Simulation summary

Sn substituting for Ga (site 2 of 2) in Ga3AlAs4 (P-4m2) (under +1% of biaxial strain in the (001) plane, 8.33% Sn) was studied in DFT (PBEsol) (remark: doubtful), where its c equals 11.32 Å.
A (111) slab of Mo (about 8 Å thick, with Nb for the outermost Mo) was studied in vdW-DF2, where its density of states N(E) averaged over approximately E$_{F}$ ± 0.2 eV equals 0.834 states/eV per atom.
A (11$\bar{2}$0) slab of BrCo$_{2}$P (P$\bar{6}$m2) (6.4 Å film) was studied in DFT-LDA (remark: doubtful: it includes the strain energy of another functional's geometry), where its surface energy equals 1.33 J m⁻².
Within DFT (PBEsol), Cd$_{2}$MgSTe$_{3}$Zn (P1) is found to have an effective mass of electrons of 0.11 mₑ.
HfSi$_{8}$Ta$_{2}$Ti (Cm) was studied in r2SCAN meta-GGA, where its V/N equals 15.0 Å3/atom.
Within PET-OMat-S (machine-learned potential), a (001) slab of PtSeSn (P2$_{1}$3) (12.7 Å film) is found to have a surface energy of 0.71 J m⁻².
Within HSEsol, the (001) surface of rock-salt LiCl (Fm-3m) (7.6 Å film) is found to have a calculated VBM–CBM gap of 7.00 eV. When bulk LiCl (rock-salt, Fm-3m) is measured, the band gap is 9.5 eV (approximate).
Within PBE+D3(BJ), a sheet of ZrTiSe4 (P2/m) (2 layers) is found to have a workfunction of 5.34 eV.
Within PET-OMat-S (machine-learned potential), AuCu$_{3}$Sn$_{4}$ (C2/m) (remark: without LO-TO splitting) is found to have a highest phonon wavenumber at q = 0 (without LO–TO splitting) of 211 cm-1.
Within DFT (PBE), the (001) surface of Ni2PdSb4 (C2/m) (10.6 Å film) is found to have a density of states N(E) averaged over approximately E$_{F}$ ± 0.2 eV of 0.571 states/eV per atom.
Within DFT (PBEsol), a neutral Ge-on-Si antisite (next to 4 Si) in GeSi3 (P-4m2) (32-atom cell) is found to have a mean outward NN displacement Δr around the defect of 0.039 Å and a largest displacement magnitude among host-lattice atoms of 0.039 Å.
Ga$_{4}$Mo$_{3}$Ti$_{3}$ (Amm2) was studied in LAK, where its density of states N(E) averaged over approximately E$_{F}$ ± 0.4 eV equals 0.410 states/eV per atom.
Within DFT (PBE), AgK$_{2}$P (Cmcm) is found to have a direction-averaged optical dielectric constant of 6.450 and a long-wavelength index of refraction (isotropic average) of 2.540.
Within SevenNet-0 (machine-learned potential), an atomically thin sheet of Se$_{4}$SnZr (P2/m) (1 layer) (remark: doubtful: it includes the strain energy of another functional's geometry) is found to have a formation energy from the elements of -0.86 eV per atom.
Within DFT (PBE), a (11$\bar{2}$0) slab of CuPt-ordered AlAs$_{2}$Ga (16.0 Å film) is found to have an IP of 5.04 eV.
Within WC, a (11$\bar{2}$0) slab of N$_{2}$TiW (P$\bar{3}$m1) (8.6 Å film) is found to have a calculated VBM–CBM gap of 0.00 eV.